| Crystal | Symmetry | Theory | Volume per atom [Å3/atom] |
|---|---|---|---|
| LaPS | Pnma | PET-OMAD-S+D3(BJ) (machine-learned potential) | 21.8 |
| La₂Pd₅PtSi (lanthanum palladium platinum silicide) | Cm | SevenNet-l3i5 (machine-learned potential) | 19.1 |